Calculated properties

At the vdW-DF-C09 level, CoGeNiSi3 (R3m) (+1.6% uniaxial strain parallel to [0001]) shows a volume per atom of 13.6 Å3/atom. According to optB88-vdW, Cu2MoRu3 (P4/mmm) has a density of states within about 0.2 eV of the Fermi energy of 1.445 states/eV per atom. According to r2SCAN+D3(BJ), In2Al4P5As (P3m1) (remark: without LO-TO splitting) has a highest phonon wavenumber at q = 0 (without LO–TO splitting) of 476 cm-1. At the DFT-r2SCAN level, CdGeSe4Zn (I-4) shows an average electron effective mass of 0.16 m0. According to r2SCAN+rVV10, Nb2WZn (P4/mmm) has a density of states within about 0.2 eV of the Fermi energy of 0.381 states/eV per atom and a mean magnitude of the group velocity on the Fermi surface of 4.118 10⁵ m/s. At the DFT-HSE06 level, GeSiTi2Zr2 (P4mm) (+2% biaxial (001) strain at constant perpendicular cell length) shows a lowest optical-branch frequency at the BZ center (negative for an imaginary mode) of 126.8 cm-1. At the DFT-r2SCAN level, In6N2P3As (P3m1) (remark: without LO-TO splitting) shows a highest phonon wavenumber at q = 0 (without LO–TO splitting) of 520 cm-1. According to HSE06+D3(BJ), BrCl3I4Se4 (P1) has a bulk modulus B0 of 10 GPa. According to DFT-HSE06, Na3BiS4 (I-42m) has a formation enthalpy of -0.70 eV per atom. At the r2SCAN+D3(BJ)-ATM level, CsNaPdH2 (I4mm) (+1.5% biaxial strain in the (001) plane, other dimensions held) shows a calculated band gap of 0.63 eV. At the HSE06+D3(BJ) level, In2Ga2Te3Se3 (Cm) shows a maximum zone-centre vibrational frequency of the computational cell of 265.6 cm-1 and a mixing energy relative to InGaSe3 and InGaTe3 in the Cmc21 structure of 26.11 meV/atom. According to DFT (LDA), AlCl6CsPb (P312) has a formation enthalpy of -1.70 eV per atom. According to MACE-MPA-0 (machine-learned potential), orthorhombic zinc silicon nitride (Pna21) (biaxial ε∥ = -1%, (001) plane) has a volume per atom of 10.5 Å3/atom. According to HSEsol, Al3Pd2Y (P6/mmm) (in the YCu2Al3 lattice) has a calculated band gap of 0.00 eV. At the MACE-MPA-0 (machine-learned potential) level, Ga2Ge2O7 (Fd-3m) shows a bulk modulus B0 of 178 GPa. According to DFT-r2SCAN, Ta2WO8 (Cm) (+0.75% biaxial strain in the (001) plane) has a calculated band gap of 1.87 eV. According to DFT (LDA), CuInSn (F-43m) has a density of states within about 0.2 eV of the Fermi energy of 0.376 states/eV per atom and a mean magnitude of the group velocity on the Fermi surface of 11.68 10⁵ m/s. According to DFT-PBEsol, C2Hf3N2Nb (P4mm) has a volume per atom of 11.6 Å3/atom. At the DFT-HSE06 level, ILi2O6Y (R-3) (at a pressure of 8 GPa) shows a calculated band gap of 5.16 eV. At the MACE-MPA-0 (machine-learned potential) level, Al2Co2Ti (I4/mmm) (remark: doubtful: it relaxed to a cell whose proportions differ from the given one's by over 8%) shows a formation enthalpy of -0.37 eV per atom. According to DFT-r2SCAN, BrCl5Cs2Pu (Cm) has a largest local spin magnetic moment μ_spin of 4.348 Bohr magnetons. At the DFT (LDA) level, CoPt2Sn (P4/mmm) (in the RhPt2Sn lattice) shows a density of states within about 0.2 eV of the Fermi energy of 0.861 states/eV per atom, a mean magnitude of the group velocity on the Fermi surface of 1.860 10⁵ m/s, a spin polarisation near the Fermi level of -59.23 % and a largest local spin magnetic moment μ_spin of 0.924 Bohr magnetons. At the PBEsol+D4 level, wurtzite gallium phosphide (P63mc) (at a pressure of 0.5 GPa) shows an εs of 12.0. Experiment gives GaP (F-43m) at ambient pressure a static permittivity of 11 (298 K). According to DFT-PBEsol, magnesium hexafluorostannate (R-3) (remark: without LO-TO splitting) has a highest phonon wavenumber at q = 0 (without LO–TO splitting) of 612 cm-1.